When the aqueous oxidation of the Si-Si bond of Si(SiH3)(OH)2-SiH3 (a cluster model of silicon) by peracetic acid with HF (3 further explicit waters, etchant at 1 mol/L, its parts already together, an alternative to the lowest path found, multistep oxidation) is calculated with ωB97M-V/SMD//B3LYP-D4 (remark: this method missed its lab check), the Gibbs energy of activation at 25 °C taken as the largest increase from the reactants or any preceding minimum is 79.7 kJ mol⁻¹.

We ran PBE0-D3(BJ)/SMD//B3LYP-D4 on the aqueous oxidation of the Si-Si bond of Si(OSiH3)(SiH3)2-SiH3 (a cluster model of silicon under its native oxide) by H2O2 (multistep oxidation in 1 M etchant with 3 extra explicit solvent waters) (remark: this method missed its lab check) and found that its Gibbs energy of activation at 25 °C taken as the largest increase from the reactants or any preceding minimum is 93.7 kJ mol⁻¹ and its log10 of the Eyring rate constant per bond (s⁻¹) at 25 °C and 1 M etchant is -3.6.

We ran LC-ωPBE-D3(BJ)/SMD//B3LYP-D4 on hydrolytic Si–N scission by H<sub>3</sub>O⁺(aq) in SiH(NH<sub>2</sub>)<sub>2</sub>-NHSiH<sub>3</sub> (H-rich nitride/polysilazane cluster model) (1 M etchant, 3 more waters treated explicitly, associative channel, distinct from the lowest-lying path found) (remark: this method missed its lab check; ωB97M-V's Si-N barriers are far below those from measured etch rates) and found that its Gibbs energy of activation at 25 °C taken as the largest increase from the reactants or any preceding minimum is 70.3 kJ mol⁻¹.

When the aqueous cleavage of the Si-C bond of Si(OH)3-CH2NH2 (a cluster model of a low-k film, as made or after a plasma) by HF2⁻ (3 extra explicit H2O, [etchant] = 1 M, associative pathway) is calculated with LC-ωPBE-D3(BJ)/SMD//B3LYP-D4 (remark: this method missed its lab check; B3LYP-D4 and ωB97M-V disagree, so the saddle may be misplaced), the Gibbs energy of activation at 25 °C taken as the largest increase from the reactants or any preceding minimum is 120.3 kJ mol⁻¹ and the log10 of the Eyring rate constant per bond (s⁻¹) at 25 °C and 1 M etchant is -8.3.

When HF-induced Si–N scission of Si(OSiH<sub>3</sub>)<sub>2</sub>(OH)-NHSiH<sub>3</sub> (SiON cluster model) in water (1 M etchant, 3 more waters treated explicitly, associative channel, distinct from the lowest-lying path found) is calculated with PBE0-D3(BJ)/SMD//B3LYP-D4 (remark: this method missed its lab check; ωB97M-V's Si-N barriers are far below those from measured etch rates), the Gibbs energy of activation at 25 °C taken as the largest increase from the reactants or any preceding minimum is 61.2 kJ mol⁻¹.

We ran PBE0-D3(BJ)/SMD//B3LYP-D4 on the aqueous cleavage of the Si-N bond of Si(OH)3-NH2 (a cluster model of silicon nitride) by water (helped by acetic acid) (3 extra explicit H2O, [etchant] = 1 M, associative pathway) (remark: this method missed its lab check; ωB97M-V's Si-N barriers are far below those from measured etch rates) and found that its Gibbs energy of activation at 25 °C taken as the largest increase from the reactants or any preceding minimum is 22.4 kJ mol⁻¹ and its log10 of the Eyring rate constant per bond (s⁻¹) at 25 °C and 1 M etchant is 8.9.

We ran LC-ωPBE-D3(BJ)/SMD//B3LYP-D4 on Si-H scission by HF<sub>2</sub>⁻ (aq., Si(GeH<sub>3</sub>)F<sub>2</sub>-H cluster for SiGe) (3 extra explicit H2O, [etchant] = 1 M, associative pathway) (remark: this method missed its lab check) and found that its Gibbs energy of activation at 25 °C taken as the largest increase from the reactants or any preceding minimum is 37.3 kJ mol⁻¹ and its log10 of the Eyring rate constant per bond (s⁻¹) at 25 °C and 1 M etchant is 6.3.

We ran LC-ωPBE-D3(BJ)/SMD//B3LYP-D4 on the aqueous cleavage of the Si-O bond of SiF3-OSi(OH)3 (a cluster model of SiO2) by acid hydrolysis with H3O⁺ (3 further explicit waters, etchant at 1 mol/L, an alternative to the lowest path found, associative path) (remark: this method missed its lab check; probably too high, as the hydronium must stay beside the bond) and found that its Gibbs energy of activation at 25 °C taken as the largest increase from the reactants or any preceding minimum is 81.1 kJ mol⁻¹.

We ran r²SCAN-D4/SMD//B3LYP-D4 on acid hydrolysis of the Ge–O bond in Ge(OH)<sub>3</sub>-OSi(OH)<sub>3</sub> (a cluster model of SiGe oxide) with aqueous H<sub>3</sub>O⁺ (3 extra explicit H2O, [etchant] = 1 M, associative pathway) (remark: this method missed its lab check; probably too high, as the hydronium must stay beside the bond) and found that its Gibbs energy of activation at 25 °C taken as the largest increase from the reactants or any preceding minimum is 56.8 kJ mol⁻¹ and its log10 of the Eyring rate constant per bond (s⁻¹) at 25 °C and 1 M etchant is 2.8.

We ran PBE0-D3(BJ)/SMD//B3LYP-D4 on the reaction in which peracetic acid oxidizes the Si–Ge bond of the SiGe model cluster SiHF<sub>2</sub>–GeH<sub>3</sub> in water (multistep oxidation in 1 M etchant with 3 extra explicit solvent waters) (remark: this method missed its lab check; ωB97M-V's barriers for Ge and SiGe are far above those from measured etch rates) and found that its Gibbs energy of activation at 25 °C taken as the largest increase from the reactants or any preceding minimum is 40.3 kJ mol⁻¹ and its log10 of the Eyring rate constant per bond (s⁻¹) at 25 °C and 1 M etchant is 5.7.

When the aqueous cleavage of the Si-O bond of Si(CH3)3-OSi(OH)3 (a cluster model of a silylated oxide or low-k film) by F⁻ with NH4⁺ (microsolvated by 3 additional H2O, c(preassociated etchant) = 1 mol/L, associative path) is calculated with LC-ωPBE-D3(BJ)/SMD//B3LYP-D4 (remark: this method missed its lab check), the Gibbs energy of activation at 25 °C taken as the largest increase from the reactants or any preceding minimum is 95.5 kJ mol⁻¹ and the log10 of the pseudo-first-order Eyring rate constant per bond in s⁻¹ at 25 °C and 1 mol/L preassociated etchant is -3.9.

We ran ωB97M-V/SMD//B3LYP-D4 on the aqueous cleavage of the B-O bond of B(OH)2-OPO(OH)2 (a cluster model of borophosphosilicate glass) by F⁻ (3 extra explicit H2O, [etchant] = 1 M, associative pathway) (remark: this method missed its lab check) and found that its Gibbs energy of activation at 25 °C taken as the largest increase from the reactants or any preceding minimum is 32.8 kJ mol⁻¹ and its log10 of the Eyring rate constant per bond (s⁻¹) at 25 °C and 1 M etchant is 7.1.

We ran ωB97M-V/SMD//B3LYP-D4 on the aqueous-phase reaction of HF<sub>2</sub>⁻ with Si(OH)<sub>3</sub>-SiH<sub>3</sub> (Si cluster model) that breaks the Si-Si bond (1 M etchant, 6 more waters treated explicitly, associative channel, distinct from the lowest-lying path found) (remark: this method missed its lab check) and found that its Gibbs energy of activation at 25 °C taken as the largest increase from the reactants or any preceding minimum is 66.6 kJ mol⁻¹.

When the cleavage of the Ge–Ge bond in GeH<sub>2</sub>F-GeH<sub>3</sub> (Ge cluster model) by HF in aqueous solution (3 extra explicit H2O, [etchant] = 1 M, associative pathway) is calculated with LC-ωPBE-D3(BJ)/SMD//B3LYP-D4 (remark: this method missed its lab check; ωB97M-V's barriers for Ge and SiGe are far above those from measured etch rates), the Gibbs energy of activation at 25 °C taken as the largest increase from the reactants or any preceding minimum is 148.8 kJ mol⁻¹ and the log10 of the Eyring rate constant per bond (s⁻¹) at 25 °C and 1 M etchant is -13.3.

We ran LC-ωPBE-D3(BJ)/SMD//B3LYP-D4 on the oxidation of the In–As bond in the InAs cluster model InCl<sub>2</sub>(H<sub>2</sub>O)-AsH<sub>2</sub> by H<sub>2</sub>O<sub>2</sub> in aqueous solution (multistep oxidation in 1 M etchant with 3 extra explicit solvent waters) (remark: this method missed its lab check; B3LYP-D4 and ωB97M-V disagree, so the saddle may be misplaced; the metal has fewer neighbors than in many solids, so may react far more easily than its film; the metal may hold too few waters; ωB97M-V's barriers on metals are below measured ones) and found that its Gibbs energy of activation at 25 °C taken as the largest increase from the reactants or any preceding minimum is 130.6 kJ mol⁻¹ and its log10 of the Eyring rate constant per bond (s⁻¹) at 25 °C and 1 M etchant is -10.1.

We ran ωB97M-V/SMD//B3LYP-D4 on the aqueous cleavage of the Si-Cl bond of Si(OSiH3)(OH)2-Cl (a cluster model of SiO2 with leftover Cl) by water (3 further explicit waters, in pure water, direct path with no adduct) (remark: this method missed its lab check) and found that its Gibbs energy of activation at 25 °C taken as the largest increase from the reactants or any preceding minimum is 39.6 kJ mol⁻¹ and its log10(k<sub>Eyring</sub>/s⁻¹) per bond at 25 °C in pure water is 5.8.

We ran PBE0-D3(BJ)/SMD//B3LYP-D4 on the aqueous cleavage of the Si-O bond of SiF-O at a corner of the cage Si4O6, whose other corners bear H (a cluster model of SiO2) by HF (3 extra explicit H2O, [etchant] = 1 M, associative pathway) (remark: this method missed its lab check) and found that its Gibbs energy of activation at 25 °C taken as the largest increase from the reactants or any preceding minimum is 39.6 kJ mol⁻¹ and its log10 of the Eyring rate constant per bond (s⁻¹) at 25 °C and 1 M etchant is 5.8.

We ran LC-ωPBE-D3(BJ)/SMD//B3LYP-D4 on the aqueous cleavage of the Zn-O bond of Zn(OH)(H2O)2-OSn(OH)3 (a cluster model of an oxide of In, Ga, Zn or Sn, such as IGZO or ITO) by H2O2 (keeping its O-O bond) (3 additional explicit water molecules, 1 M etchant, pathway in which the metal first binds the incoming group) (remark: this method missed its lab check; the metal has fewer neighbors than in many solids, so may react far more easily than its film; the metal may hold too few waters; ωB97M-V's barriers on metals are below measured ones; forms with a further bridge, which can be much lower, were left out) and found that its Gibbs energy of activation at 25 °C taken as the largest increase from the reactants or any preceding minimum is 28.3 kJ mol⁻¹ and its log10 of the Eyring rate constant per bond (s⁻¹) at 25 °C and 1 M etchant is 7.8.

We ran LC-ωPBE-D3(BJ)/SMD//B3LYP-D4 on the aqueous cleavage of the Si-O bond of Si(OH)2F-OSiH3 (a cluster model of SiO2) by acid hydrolysis with H3O⁺ (2 further explicit waters, etchant at 1 mol/L, associative path) (remark: this method missed its lab check; probably too high, as the hydronium must stay beside the bond) and found that its Gibbs energy of activation at 25 °C taken as the largest increase from the reactants or any preceding minimum is 81.8 kJ mol⁻¹ and its log10 of the Eyring rate constant per bond (s⁻¹) at 25 °C and 1 M etchant is -1.5.

When the aqueous-phase hydrolysis of the Ge-Si linkage by water in the Ge(SiH<sub>3</sub>)<sub>2</sub>(OH)-SiH<sub>3</sub> cluster representing SiGe (direct pathway with no adduct intermediate, in pure water, 3 extra water molecules treated explicitly) is calculated with ωB97M-V/C-PCM//B3LYP-D4 (remark: this method missed its lab check; ωB97M-V's barriers for Ge and SiGe are far above those from measured etch rates), the Gibbs energy of activation at 25 °C taken as the largest increase from the reactants or any preceding minimum is 170.7 kJ mol⁻¹ and the log10(k<sub>Eyring</sub>/s⁻¹) per bond at 25 °C in pure water is -17.1.

When the oxidation of the Si-Si linkage in Si(OH)<sub>3</sub>-SiH<sub>3</sub> (a molecular model of silicon) in aqueous media with H<sub>2</sub>O<sub>2</sub> as the oxidant (1 further explicit water, etchant at 1 mol/L, an alternative to the lowest path found, one-step oxidation) is calculated with LC-ωPBE-D3(BJ)/SMD//B3LYP-D4 (remark: this method missed its lab check), the Gibbs energy of activation at 25 °C taken as the largest increase from the reactants or any preceding minimum is 166.5 kJ mol⁻¹.

We ran LC-ωPBE-D3(BJ)/SMD//B3LYP-D4 on the aqueous cleavage of the Si-O bond of Si(CH3)3-OSi(OH)3 (a cluster model of a silylated oxide or low-k film) by HF with H3PO4 (1 M pre-complexed etchant, +3 explicit H2O, direct reaction, no adduct formed) (remark: this method missed its lab check) and found that its Gibbs energy of activation at 25 °C taken as the largest increase from the reactants or any preceding minimum is 92.7 kJ mol⁻¹ and its log10 of the pseudo-first-order Eyring rate constant per bond in s⁻¹ at 25 °C and 1 mol/L preassociated etchant is -3.5.

We ran ωB97M-V/SMD//B3LYP-D4 on the aqueous cleavage of the Si-As bond of Si(OH)3-AsH2 (a cluster model of arsenic-doped silicon) by water (extra explicit H2O: 3, medium: pure water, path: associative, not the lowest found) (remark: this method missed its lab check) and found that its Gibbs energy of activation at 25 °C taken as the largest increase from the reactants or any preceding minimum is 73.3 kJ mol⁻¹.

We ran PBE0-D3(BJ)/SMD//B3LYP-D4 on Si–N scission by HF<sub>2</sub>⁻(aq) at Si(NH<sub>2</sub>)<sub>2</sub>-NH in cyclo-Si(NH<sub>2</sub>)<sub>2</sub>NH(SiH<sub>2</sub>NH)<sub>2</sub> (Si3N4 cluster model) (3 extra explicit H2O, [etchant] = 1 M, associative pathway) (remark: this method missed its lab check; ωB97M-V's Si-N barriers are far below those from measured etch rates) and found that its Gibbs energy of activation at 25 °C taken as the largest increase from the reactants or any preceding minimum is 44.9 kJ mol⁻¹ and its log10 of the Eyring rate constant per bond (s⁻¹) at 25 °C and 1 M etchant is 4.9.

We ran ωB97M-V/C-PCM//B3LYP-D4 on the aqueous etch step in which H2O, aided by the F⁻ ion, breaks the Si-O bond of the SiO<sub>2</sub> model cluster SiF<sub>3</sub>-OSi(OH)<sub>3</sub> (3 extra explicit H2O, [etchant] = 1 M, associative pathway) (remark: this method missed its lab check) and found that its Gibbs free energy barrier at 25 °C (largest rise from the reactants or any preceding minimum, including off-path minima) is 69.0 kJ mol⁻¹ and its log10 of the Eyring rate constant per bond (s⁻¹) at 25 °C and 1 M etchant is 0.7.

When the aqueous reaction Si(NHSiH<sub>3</sub>)<sub>2</sub>(OH)-NHSiH<sub>3</sub> + HF + H<sub>3</sub>PO<sub>4</sub> (Si–N cleavage, silicon nitride cluster model) (reactants plus 3 explicit H2O, preformed etchant complex conc. 1 M, associative mechanism, alt. to lowest path found) is calculated with ωB97M-V/SMD//B3LYP-D4 (remark: this method missed its lab check; ωB97M-V's Si-N barriers are far below those from measured etch rates), the Gibbs energy of activation at 25 °C taken as the largest increase from the reactants or any preceding minimum is 46.1 kJ mol⁻¹.

We ran ωB97M-V/SMD//B3LYP-D4 on the aqueous cleavage of the Si-Ge bond of SiH2(OH)-GeH3 (a cluster model of SiGe) by HF2⁻ (3 further explicit waters, etchant at 1 mol/L, associative path) (remark: this method missed its lab check; ωB97M-V's barriers for Ge and SiGe are far above those from measured etch rates) and found that its Gibbs energy of activation at 25 °C taken as the largest increase from the reactants or any preceding minimum is 50.2 kJ mol⁻¹, its log10 of the Eyring rate constant per bond (s⁻¹) at 25 °C and 1 M etchant is 4.0 and its Eyring log(k<sub>2</sub>/M⁻¹ s⁻¹) per bond at 25 °C and infinite dilution is 4.0.

We ran LC-ωPBE-D3(BJ)/SMD//B3LYP-D4 on the aqueous cleavage of the Si-N bond of Si(OH)2-NH in the ring Si(OH)2NH(SiH2NH) (a cluster model of silicon nitride) by HF2⁻ (3 further explicit waters, etchant at 1 mol/L, associative path) (remark: this method missed its lab check; ωB97M-V's Si-N barriers are far below those from measured etch rates) and found that its Gibbs energy of activation at 25 °C taken as the largest increase from the reactants or any preceding minimum is 44.1 kJ mol⁻¹ and its log10 of the Eyring rate constant per bond (s⁻¹) at 25 °C and 1 M etchant is 5.1.

We ran ωB97M-V/SMD//B3LYP-D4 on Si–H bond cleavage in the silicon cluster model Si(SiH<sub>3</sub>)(OH)<sub>2</sub>-H by HF<sub>2</sub>⁻ in aqueous solution (3 extra explicit H2O, [etchant] = 1 M, associative pathway) (remark: this method missed its lab check) and found that its Gibbs energy of activation at 25 °C taken as the largest increase from the reactants or any preceding minimum is 49.1 kJ mol⁻¹, its log10 of the Eyring rate constant per bond (s⁻¹) at 25 °C and 1 M etchant is 4.2 and its Eyring log(k<sub>2</sub>/M⁻¹ s⁻¹) per bond at 25 °C and infinite dilution is 4.2.

When the oxidation of the Ge–H bond in the SiGe cluster model Ge(SiH<sub>3</sub>)<sub>3</sub>–H by HO<sub>2</sub>⁻ in water (3 additional explicit water molecules, 1 M etchant, single-step oxidation) is calculated with LC-ωPBE-D3(BJ)/SMD//B3LYP-D4 (remark: this method missed its lab check; ωB97M-V's barriers for Ge and SiGe are far above those from measured etch rates), the Gibbs energy of activation at 25 °C taken as the largest increase from the reactants or any preceding minimum is 150.6 kJ mol⁻¹ and the log10 of the Eyring rate constant per bond (s⁻¹) at 25 °C and 1 M etchant is -13.6.

We ran LC-ωPBE-D3(BJ)/SMD//B3LYP-D4 on the aqueous oxidation of the Ge-Ge bond of GeH2(OH)-GeH3 (a cluster model of germanium) by H2O2 (3 further explicit waters, etchant at 1 mol/L, an alternative to the lowest path found, one-step oxidation) (remark: this method missed its lab check; ωB97M-V's barriers for Ge and SiGe are far above those from measured etch rates) and found that its Gibbs energy of activation at 25 °C taken as the largest increase from the reactants or any preceding minimum is 201.6 kJ mol⁻¹.

We ran ωB97M-V/SMD//B3LYP-D4 on aqueous Si–F bond cleavage in Si(OH)<sub>3</sub>-F by H2O with the assistance of NH<sub>3</sub> (1 M etchant, 3 more waters treated explicitly, associative channel, distinct from the lowest-lying path found) (remark: this method missed its lab check) and found that its Gibbs energy of activation at 25 °C taken as the largest increase from the reactants or any preceding minimum is 37.3 kJ mol⁻¹.